First-principles data

We ran LAK on r2SCAN geometries on an O atom (neighbours Ga at 1.90 Å (which has 4 O), Zn at 1.92 Å (4 O), Ga at 1.95 Å (5 O), Zn at 2.40 Å (4 O); 2.44 Å from the defect) at interstitial H (charge -1; as H on metal; nearest metals Ga at 1.7 Å, Zn at 1.9 Å, Zn at 2.6 Å, Ga at 3.1 Å and Ga at 3.3 Å) in amorphous In-Ga-Zn oxide (In:Ga:Zn = 1:4:1) (remark: such values missed their lab check; a learned potential made the glass; usually not the lowest form at this charge) and found that its C_Q(¹⁷O) is 4.30 MHz and its ηQ is 0.51.